r2SCAN+rVV10 predicts that a ferroelectric Pca2_1 HfO$_2$(001) film sandwiched between W(110) electrodes under short-circuit conditions (8 cation planes thick, bcc W strained to fit the film, abrupt single-domain model, polarization counted from cubic fluorite, with 1/2 O added for each outermost cation at its top interface, polarized away from the top interface) (remark: not checked against measurements; includes any change in the interface's reconstruction) has an energy relative to the stoichiometric interface (O$_2$ reference at 0 K, uncorrected) of -4.23 eV per O added.